DFT results

Br_S in free-standing monolayer 2H-WS2 by rev-vdW-DF2 (remark: a lower bound, as the guest's own compounds aren't counted; not checked against measurements) → formation energy when neutral (W-rich, with Br from solid Br) 1.01 eV, formation energy when neutral (S-rich, with Br from solid Br) 2.25 eV
vacancy–substitutional complex V_S–Re_Mo in a freestanding 2H-MoS2 sheet by r2SCAN+rVV10 (remark: a lower bound, as the guest's own compounds aren't counted; not checked against measurements) → formation energy when neutral (Mo-rich, with Re from hcp Re) 2.66 eV, formation energy when neutral (S-rich, with Re from hcp Re) 1.27 eV